Calculated properties

AgMoZr2 (P4/mmm)
functional: r²SCAN
cell volume per atom: 19.4 Å³ per atom

RuPuSrO6 (P-31c)
functional: r²SCAN+U
ΔEf: -2.41 eV per atom

Al2Au4ScY (R-3m)
functional: r²SCAN
density of states at the Fermi energy including spin-orbit interaction: 0.38 per eV per atom

Pd5ScTe (P4/mmm)
functional: r²SCAN
density of states at the Fermi energy including spin-orbit interaction: 0.48 per eV per atom

Pd8BaP2 (C2/m)
functional: r²SCAN
absorptive part ε2 of the interband dielectric function averaged from 800 to 2500 nm: 34

AgCu3La3 (C2/m)
functional: r²SCAN
ΔEf: -0.17 eV per atom

GaAgCu2 (Pmmn)
functional: r²SCAN
Bader partial charge averaged over Cu sites: -0.01 e
Bader partial charge averaged over Ag sites: -0.22 e
Bader partial charge averaged over Ga sites: 0.25 e

CuLa2CsTeS3 (Cmcm)
functional: r²SCAN+rVV10
E_above_hull: 12 meV per atom
cohesive energy Ec: 4.99 eV per atom
ρ: 4.93 g/cm³
formation energy per atom including spin-orbit coupling: -1.850 eV per atom

AuNi2Sc2 (P4/mbm)
functional: r²SCAN
real part of the dielectric function at 633 nm: -2.3
imaginary dielectric function ε2(633 nm): 18

AgTmS2 (I41md)
functional: r²SCAN
mean Bader basin volume V_Bader of Ag: 19.8 Å^3
mean Bader basin volume V_Bader of Tm: 14.2 Å^3
mean Bader basin volume V_Bader of S: 25.5 Å^3

RbPTeSe3 (C2/m)
functional: r²SCAN+rVV10
EF-referenced center of mass of the occupied Te 5p partial DOS: -2.27 eV
number of electrons in occupied 4p states per Se atom: 4.5
EF-referenced center of mass of the occupied Se 4p partial DOS: -2.45 eV

Ga2Y4O (P21/m)
functional: r²SCAN
volume scaling exponent of the magnetic moment: 0.26
bulk modulus −V(∂P/∂V): 61.5 GPa